Simulation summary

| formula | symmetry | theory | result |
|---|---|---|---|
| ClPaRbSe2 | P21/m, #11 | r²SCAN+rVV10 | electron effective mass along b 7.3 m0; electron effective mass along the c axis 46 m0 |
| BiSn5Se6 | C2/m | r²SCAN+rVV10 | electronic density of states N(EF) with SO coupling 0.31 per eV per atom |
| Fe3S | I-4, #82 | r2SCAN | worst-axis resistivity scaling figure of merit ρ0 × λ 63.9 ×10⁻¹⁶ Ω m²; transport spin polarisation 34 % |
| BrK5O2 | Cmcm, #63 | r²SCAN+rVV10 | electron effective mass m* 0.47 m0 |